DFT results

Formula & Symmetry & Method & Result \\
\hline
KSn2Br5 & I4/mcm & HSEsol & theoretical minimum direct energy gap 3.16 eV; theoretical band gap with SOC 2.85 eV; theoretical density 4.56 g/cm³; ΔE vs. competing phases -14 meV per atom \\
K₂NiPdF₆ & P4/mbm & r2SCAN+U & theoretical minimum direct energy gap 1.99 eV \\